Computed values

dimerized Si(100) (2×1) with a single Br chemisorbed on every dimer atom, one impact of a neutral 25 eV Ar atom, incident along the normal, aimed at a point 0.1 Å from the highest Si atom, on a line that passes 0.77 Å from Br 2.1 Å above the top and 0.10 Å from Si at the top, slab at 0 K, depths below the host's highest atom, negative above it; r2SCAN molecular dynamics (remark: one trajectory, not a mean); change in potential energy ΔU at t = 150.3 fs 11.54 eV; change in potential energy ΔU at t = 570.3 fs 9.62 eV